Calculated properties

Sr2YScAg4Zn4 (C2/m, No. 12) / hybrid DFT (HSE06) / average volume per atom: 23.5 Å3/atom
ZrIr6Al (P4/mmm, No. 123) / DFT-PBEsol / average volume per atom: 14.6 Å3/atom